Simulation summary

eta-carbide W<sub>4</sub>Ni<sub>2</sub>C
functional: DFT (r2SCAN)
E<sub>f</sub>: -0.1 eV/atom

tetragonal aluminum bismuth arsenide (Al<sub>2</sub>BiAs) (P-4m2)
functional: HSE06 with spin-orbit coupling where it matters, averaged at 300 K, over all directions
average effective mass of holes with the HSE06 hybrid functional: 0.15 m0

LiCaSb (Pnma)
functional: DFT (r2SCAN)
E<sub>f</sub>: -1.1 eV/atom

Cu2ZnSiTe2S2 (C2)
functional: r2SCAN+rVV10
volume: 22 Å3/atom